Computed values

Calculations on Mn2OSe in P-4m2 with DFT-r2SCAN yield a lead of parallel spins over the best other order of -315 meV per magnetic atom. Calculations on Pt4PdTiSc2 in P4/mmm with DFT-PBE yield a lead of parallel spins over the best other order of -1 meV per magnetic atom. Calculations on Ni2Ag3F7 in Cm with r2SCAN+U yield a lead of parallel spins over the best other order of -6 meV per magnetic atom. Calculations on dicalcium ferrite (Ca2Fe2O5) in Pmc21 with r2SCAN+U yield a lead of parallel spins over the best other order of -239 meV per magnetic atom. Calculations on Co4KO8 in I4/m with DFT-r2SCAN (remark: the magnetic order is undecided) yield a lead of parallel spins over the best other order of -1.8 meV per magnetic atom. With DFT-r2SCAN, we obtain for Mn3Ge2As in Cmcm a lead of parallel spins over the best other order of 95 meV per magnetic atom. With r2SCAN+U, we obtain for CrCs2O3 in Cmcm a lead of parallel spins over the best other order of -79.4 meV per magnetic atom. With r2SCAN+rVV10, we obtain for Tl4Mn3Se5 in Cm a lead of parallel spins over the best other order of -211 meV per magnetic atom.